Calculated properties

clean Ge(001)-2×1, strained by −1.5% in its plane, reaction SiH3CH3(g) → SiH2CH3* + H* (dissociative adsorption) at the two atoms of one dimer (bare Ge and bare Ge), 2.48 nm² cell by r²SCAN+rVV10 → r(Si-Ge), bond formed, in the product geometry 2.38 Å, r(H-Ge), bond formed, in the product geometry 1.54 Å